Calculated properties

We ran PBEsol on Ir$_{15}$Al$_4$ intermetallic [P4/mmm] (on the lattice of Co15Al4) and found that its density of states within about 0.4 eV of the Fermi level is 0.641 states/eV per atom.

When Co$_5$Pd intermetallic [P$\bar{3}$m1] (-1.6% uniaxial strain along [1-100]) is calculated with PBEsol, the density of states within about 0.4 eV of the Fermi level is 0.963 states/eV per atom, the spin polarisation near the Fermi level is -50.63 %, the largest spin moment on one atom is 1.799 μB, the energy relative to the unstrained cell is 2.694 meV/atom and the uniaxial stress, positive in tension is -4.878 GPa.

When Ta3NbN4 [Pmm2] is calculated with SCAN, the density of states within about 0.4 eV of the Fermi level is 0.153 states/eV per atom.

We ran PBEsol on CNNbTi [Cm] (-0.75% biaxial strain in the (001) plane) and found that its density of states within about 0.4 eV of the Fermi level is 0.336 states/eV per atom, its energy relative to the unstrained cell is 2.223 meV/atom and its mean in-plane stress, positive in tension is -4.504 GPa.

When MnFeNi2 [Pmmm] (+2% biaxial strain in the (001) plane) is calculated with PBE, the density of states within about 0.4 eV of the Fermi level is 0.833 states/eV per atom and the largest spin moment on one atom is 3.360 μB.

When C$_5$Ge$_2$Pb$_5$ [P3m1] (at 1 GPa) is calculated with PBEsol, the density of states within about 0.4 eV of the Fermi level is 0.321 states/eV per atom.

We ran GFN1-xTB (tight binding) on Mo$_3$NbS$_6$Se$_2$ [Pm] (remark: doubtful: it relaxed to a cell whose proportions differ from the given one's by over 8%) and found that its density of states within about 0.4 eV of the Fermi level is 0.319 states/eV per atom, its shear modulus (Hill average) is 20.71 GPa, its Young's modulus (Hill average) is 54.82 GPa and its Poisson's ratio (Hill average) is 0.323.

When CuGe$_2$O$_6$Zn$_3$ [P4mm] (at 6 GPa) is calculated with rev-vdW-DF2 (remark: doubtful), the density of states within about 0.4 eV of the Fermi level is 0.152 states/eV per atom.